AuAl<sub>2</sub> (amorphous), melt-quenched | DFT (PBEsol) (remark: a learned potential made the glass) | typical nearest-neighbor distance r<sub>NN</sub> among Au atoms: 2.92 Å | Au-to-closest-Al separation (typ.): 2.55 Å | typical nearest-neighbor distance r<sub>NN</sub> among Al atoms: 2.74 Å